Simulation summary

formula & case & theory & remark & result \\
\hline
V_O in TaN(001)/a-SiO$_{2}$/TaN(001) with 4.0 additional O/nm² & 3.9 Å from the electrode's outer plane at interface 1, in the amorphous SiO2, at a site bonded to 2 Si, 8.0×10¹³ per cm² & LAK & one site in one model; not checked against measurements & E$_{f}$ at the electrode's E$_{F}$ (O$_{2}$ molecule reference) 5.34 eV; energy cost of taking O from this site to the nearer interface (negative = energy gain) 1.46 eV \\
oxygen vacancy in TiN(001)/m-HfO$_{2}$(010)/TiN(001) stack with 7.5 extra O atoms per nm² & 4.4 Å from the electrode's outer plane at interface 2, in the monoclinic HfO2, at a site bonded to 3 Hf, 9.4×10¹³ per cm² & r²SCAN & one site in one model; not checked against measurements & E$_{f}$ at the electrode's E$_{F}$ (O$_{2}$ molecule reference) 4.81 eV; scavenging energy to move this site's O into the electrode (negative if favourable), on an inner site of the electrode's N, which is pushed towards the interface or into it 4.11 eV; scavenging energy for moving this site's O into an existing N vacancy in the electrode (negative = favourable) -0.37 eV; energy cost of taking O from this site to the nearer interface (negative = energy gain) 2.50 eV \\
O vacancy in a stack of monoclinic HfO$_{2}$(001) sandwiched between TaN(001) electrodes & 8.9 Å from the electrode's outer plane at interface 2, in the monoclinic HfO2, at a site bonded to 3 Hf, 7.5×10¹³ per cm² & HSE06 & one site in one model; not checked against measurements & E$_{f}$ at the electrode's E$_{F}$ (O$_{2}$ molecule reference) 6.49 eV; E$_{scav}$(O), this site → interstitial in the electrode interior (negative = exothermic) 4.43 eV; scavenging energy for moving this site's O into an existing N vacancy in the electrode (negative = favourable) 4.02 eV; energy cost of taking O from this site to the nearer interface (negative = energy gain) 0.82 eV \\
interstitial oxygen in a monoclinic HfO$_{2}$(010) stack between Pt(111) electrodes & 1.9 Å from the electrode's outer plane at interface 1, 9.4×10¹³ per cm² & GGA-PBEsol & one site in one model; not checked against measurements & E$_{f}$ at the electrode's E$_{F}$ (O$_{2}$ molecule reference) -2.52 eV \\